Computed values

Compound	System	Functional	Remark	Height of the Fermi level above the conduction band bottom [eV]
P-doped 4H-SiC (P6₃mc, 3.0×10²¹ cm⁻³, 6.25% of Si sites substituted)	neutral dopant in a periodic supercell, quasi-cubic site with 4 C neighbors, undoped r2SCAN lattice parameters, 3m site symmetry, without SOC	LAK on r²SCAN geometries	not checked against measurements; another form is close in energy, and other methods may prefer it; the Fermi level is uncertain	0.394